Computed values

With a mean-field microkinetic model on RPBE//rev-vdW-DF2 (worse than guessing on published processes), we obtain for thermal Rh ALD on Rh(211) using Rh(EtCp)(chd) and HCOOH (doses: 10 Pa for 2 s then 100 Pa for 10 s, with 5 s purges, chd: 1,3-cyclohexadiene) (remark: this model missed its lab check; every site acts as a step edge in the model; the precursor already loosens a ligand as it lands; the model has no sink for the precursor's carbon, so any that stays limits growth; unlimited, CVD-like growth from an endless supply of gas, with solid C favoured) a net GPC (Rh, 200 °C) of 1.2 atoms/nm² and a net GPC (Rh, 300 °C) of 2.1 atoms/nm².